Computed values

monoclinic Pd2Te3S [Cm, #8], (100) face | RPBE (remark: relaxed again to a volume 9% larger than its try's) | RPBE adsorption energy of O: 1.31 eV | *OH adsorption energy ΔE from RPBE: 1.00 eV | RPBE ΔΔE_ads (O − OH): 0.31 eV
tetragonal FeNi12Ga2Sb [I4/mmm, #139] | r2SCAN meta-GGA | magnetic moment: 0.5 μB/atom
cubic HfTaOs2 [Fm-3m, #225] | r2SCAN+rVV10 | shear modulus of elasticity: 73 GPa | Young's modulus of elasticity: 201 GPa
In2Al2Si11C11O6 [P3m1] | r2SCAN+rVV10 | density: 3.98 g/cc | E_hull (compound itself excluded from the hull): 214 meV atom⁻¹ | E_coh: 6.17 eV per atom